LDA run on Na2LiTaS4 (space group P-42m, #111), -1% uniaxial strain along [100] finished: ΔE vs. the undeformed cell = 0.424 meV/atom, uniaxial normal stress (compression negative) = -0.284 GPa
PBEsol run on Ir2B3 (space group P63/mmc, #194) finished: calculated VBM–CBM gap = 0.0 eV
PBEsol run on CsRbO (space group F-43m, #216) finished: bulk modulus = 26 GPa
PET-MAD-S 1.6 (machine-learned potential) run on Ti3Mo3Ge2Si (space group P-62m, #189), -1% uniaxial strain along [0001] finished: lowest q = 0 optical phonon frequency ν_opt (minus sign if imaginary) = 130.9 cm-1